{"formula": "hexagonal gold nickel oxide (AuNiO₂)", "sg": "P6₃/mmc", "xc": "HSE", "density of states within about 0.2 eV of the Fermi level [states/eV per atom]": 0.307, "spin polarisation near the Fermi level [%]": 78.98, "largest spin moment on one atom [μB]": 1.434}
{"formula": "tetragonal intermetallic Mg₃Ti₂Ru", "sg": "P4/mmm", "case": "on the lattice of Mg3Sc2Ru", "xc": "r²SCAN", "density of states within about 0.2 eV of the Fermi level [states/eV per atom]": 0.989, "Drude plasma energy (mean over directions) [eV]": 2.928, "Drude plasma energy (in the basal plane) [eV]": 3.196, "Drude plasma energy (along c) [eV]": 2.300, "resistivity times mean free path, ρλ (mean over directions) [10⁻¹⁶ Ω m²]": 17.91, "resistivity times mean free path, ρλ (in the basal plane) [10⁻¹⁶ Ω m²]": 15.41}
{"formula": "orthorhombic LiFeSeS", "sg": "I2₁2₁2₁", "xc": "r²SCAN", "remark": "not the ground state; doubtful", "density of states within about 0.2 eV of the Fermi level [states/eV per atom]": 0.670}
{"formula": "orthorhombic intermetallic Mo₅Pt", "sg": "Cmmm", "xc": "HSE", "density of states within about 0.2 eV of the Fermi level [states/eV per atom]": 0.722}
{"formula": "cubic BP", "sg": "Fm3̄m", "xc": "HSE", "density of states within about 0.2 eV of the Fermi level [states/eV per atom]": 0.345, "mean Fermi velocity [10⁵ m/s]": 12.03}
{"formula": "hexagonal intermetallic Ru₇Rh", "sg": "P6̄m2", "xc": "WC", "density of states within about 0.2 eV of the Fermi level [states/eV per atom]": 0.818}
{"formula": "MoRh2", "sg": "P63/mmc", "xc": "HSE", "density of states within about 0.2 eV of the Fermi level [states/eV per atom]": 0.615}
{"formula": "hexagonal intermetallic Ca₃ZnAl₃Ga₂", "sg": "P6̄2m", "case": "on the lattice of Ca3ZnAl3Sn2", "xc": "r²SCAN+D3(BJ)", "density of states within about 0.2 eV of the Fermi level [states/eV per atom]": 0.445}
{"formula": "tetragonal intermetallic LaPdGa₂Al₄", "sg": "P4/mmm", "xc": "WC", "density of states within about 0.2 eV of the Fermi level [states/eV per atom]": 0.242}
{"formula": "anti-NiAs-type NbN", "case": "+0.75% uniaxial strain along [1-100]", "xc": "r²SCAN", "density of states within about 0.2 eV of the Fermi level [states/eV per atom]": 0.185, "mean Fermi velocity [10⁵ m/s]": 4.511, "energy relative to the unstrained cell [meV/atom]": 0.966, "uniaxial stress, positive in tension [GPa]": 3.855}
{"formula": "orthorhombic intermetallic Y₂PdNiAl₄", "sg": "Amm2", "case": "on the lattice of Y2PdAuAl4", "xc": "OFR2", "density of states within about 0.2 eV of the Fermi level [states/eV per atom]": 0.498}
{"formula": "rhombohedral Lu₂TeS", "sg": "R3m", "xc": "r²SCAN", "remark": "doubtful: the average over energy may be far from the value at the Fermi level itself, and can even change the other way", "density of states within about 0.2 eV of the Fermi level [states/eV per atom]": 0.148}
{"formula": "orthorhombic intermetallic NbPt₂", "sg": "Immm", "case": "+3% shear strain between [100] and [001]", "xc": "HSE", "density of states within about 0.2 eV of the Fermi level [states/eV per atom]": 0.413, "mean Fermi velocity [10⁵ m/s]": 7.968, "energy relative to the unstrained cell [meV/atom]": 3.641, "shear stress [GPa]": 2.455}
{"formula": "Zr2Ni2Sn", "sg": "Cmmm", "case": "-0.75% biaxial strain in the (010) plane", "xc": "r²SCAN+SOC", "density of states within about 0.2 eV of the Fermi level [states/eV per atom]": 0.561, "energy relative to the unstrained cell [meV/atom]": 1.492, "mean in-plane stress, positive in tension [GPa]": -1.824}
{"formula": "tetragonal Si₃C", "sg": "P4̄m2", "case": "+0.8% biaxial strain in the (001) plane", "xc": "GFN1-xTB (tight binding)", "density of states within about 0.2 eV of the Fermi level [states/eV per atom]": 0.138, "energy relative to the unstrained cell [meV/atom]": 1.218, "mean in-plane stress, positive in tension [GPa]": 1.579}
{"formula": "cubic vanadium telluride (V₃Te)", "sg": "Pm3̄m", "xc": "MS0", "density of states within about 0.2 eV of the Fermi level [states/eV per atom]": 0.733, "mean Fermi velocity [10⁵ m/s]": 3.112}
{"formula": "orthorhombic intermetallic W₂IrRh", "sg": "Cmmm", "xc": "HSE12s", "density of states within about 0.2 eV of the Fermi level [states/eV per atom]": 0.339, "mean Fermi velocity [10⁵ m/s]": 9.007}
{"formula": "tetragonal intermetallic TiNi₃Al₂", "sg": "P4/mmm", "xc": "WC", "density of states within about 0.2 eV of the Fermi level [states/eV per atom]": 0.817}
{"formula": "orthorhombic intermetallic MoPt₂", "sg": "Immm", "case": "-1.5% uniaxial strain along [100], other dimensions held", "xc": "PBEsol+SOC", "density of states within about 0.2 eV of the Fermi level [states/eV per atom]": 0.617, "mean Fermi velocity [10⁵ m/s]": 4.995}
{"formula": "tetragonal intermetallic CaAl₂Cu₄", "sg": "I4/mmm", "case": "on the lattice of CaMg2Cu4", "xc": "r²SCAN-L", "density of states within about 0.2 eV of the Fermi level [states/eV per atom]": 0.336}
{"formula": "tetragonal palladium tin selenide (Pd₅SnSe₂)", "sg": "I4/mmm", "case": "+3% biaxial strain in the (001) plane, other dimensions held", "xc": "optB88-vdW", "density of states within about 0.2 eV of the Fermi level [states/eV per atom]": 0.528}
{"formula": "tetragonal strontium silver tin silicide (SrAg₂SnSi)", "sg": "I4mm", "case": "on the lattice of SrMg2SnSi", "xc": "BLYP", "remark": "doubtful", "density of states within about 0.2 eV of the Fermi level [states/eV per atom]": 0.397}
{"formula": "InGa4AsSb4", "sg": "R3m", "xc": "r²SCAN", "density of states within about 0.2 eV of the Fermi level [states/eV per atom]": 0.032}
{"formula": "orthorhombic intermetallic Pt₅Ag₃", "sg": "Cmmm", "xc": "WC", "density of states within about 0.2 eV of the Fermi level [states/eV per atom]": 0.865}